{"compound": "HfZrO4", "space_group": "#2", "system": "lanthanum incorporated on the zirconium sublattice, ordered alloy", "method": "r²SCAN", "displacement of the La atom from the lattice site (charge +1) [Å]": 0.16}